DFT-r2SCAN predicts that the orthorhombic HfMnN2 (110) surface [Pna21, no. 33] (remark: may be polar) has a surface energy of 1.6 J/m2. DFT-r2SCAN predicts that monoclinic C8CdMgTe6Zr16 [Pm, no. 6] has a volume of 18 Å³/atom. r²SCAN+U+rVV10 predicts that α-O4TeV (remark: the magnetic order is undecided) has a largest atomic moment of 0.71 μB, a magnetisation of 0.15 T and a lead of parallel spins over the best other order of 0.0 meV per magnetic atom. DFT-r2SCAN predicts that monoclinic Hf2MnS6Sr [C2/m, no. 12] has a magnetic moment of 0.0 μB/atom.